{"compound": "CdMn3S4", "space_group": "No. 65", "method": "DFT-r2SCAN", "stabilisation energy of the lowest-energy order found (collinear or non-collinear) with respect to the candidate's own magnetic order [meV per magnetic atom]": 8.6, "energy gain of noncollinear order at fixed geometry [meV per magnetic atom]": 0.0, "energy gain of noncollinear order over the lowest collinear state [meV per magnetic atom]": 0.0, "noncoplanar stabilization energy relative to the most stable coplanar or collinear spin configuration [meV per magnetic atom]": 0.0, "energy gain of the most stable spin configuration, collinear or otherwise, over ferromagnetic alignment [meV per magnetic atom]": 75, "μ₀M (noncollinearity allowed) [T]": 0.00}
{"compound": "Na2MnScO3F", "space_group": "No. 186", "method": "r2SCAN+U", "stabilisation energy of the lowest-energy order found (collinear or non-collinear) with respect to the candidate's own magnetic order [meV per magnetic atom]": 0.0, "energy gain of noncollinear order at fixed geometry [meV per magnetic atom]": 0.0, "energy gain of noncollinear order over the lowest collinear state [meV per magnetic atom]": 0.0, "noncoplanar stabilization energy relative to the most stable coplanar or collinear spin configuration [meV per magnetic atom]": 0.0, "energy gain of the most stable spin configuration, collinear or otherwise, over ferromagnetic alignment [meV per magnetic atom]": 139, "μ₀M (noncollinearity allowed) [T]": 0.00}
{"compound": "TlMnScSe3", "space_group": "No. 160", "method": "DFT-r2SCAN", "stabilisation energy of the lowest-energy order found (collinear or non-collinear) with respect to the candidate's own magnetic order [meV per magnetic atom]": 14.2, "energy gain of noncollinear order at fixed geometry [meV per magnetic atom]": 12.8, "spin-spin angle θij of the nearest noncollinear pair [°]": 120, "energy gain of noncollinear order over the lowest collinear state [meV per magnetic atom]": 11.5, "noncoplanar stabilization energy relative to the most stable coplanar or collinear spin configuration [meV per magnetic atom]": 0.0, "energy gain of the most stable spin configuration, collinear or otherwise, over ferromagnetic alignment [meV per magnetic atom]": 115}
{"compound": "CdMnS2", "space_group": "No. 156", "method": "DFT-r2SCAN", "stabilisation energy of the lowest-energy order found (collinear or non-collinear) with respect to the candidate's own magnetic order [meV per magnetic atom]": 10.8, "energy gain of noncollinear order at fixed geometry [meV per magnetic atom]": 10.1, "spin-spin angle θij of the nearest noncollinear pair [°]": 120, "energy gain of noncollinear order over the lowest collinear state [meV per magnetic atom]": 9.4, "noncoplanar stabilization energy relative to the most stable coplanar or collinear spin configuration [meV per magnetic atom]": 0.0, "energy gain of the most stable spin configuration, collinear or otherwise, over ferromagnetic alignment [meV per magnetic atom]": 92}